First-principles data

Formula, System, Method, Remark, Total energy referenced to the bulk P42/mnm rutile phase and isolated NH3 molecules (T = 0 K) [meV per cation], "E_bulk(parent crystal) − E_bulk(rutile, P42/mnm) [meV per cation]"
free-standing brookite TiO2(100) slab with 6 cation layers, "indices for (a, b, c) = (9.2, 5.4, 5.1) Å, 1 NH3(ads) per 28 Å² on each side", LDA on r2SCAN+rVV10 geometries, not checked against measurements; these methods wrongly put other TiO2 phases below rutile, 28.9, -31.7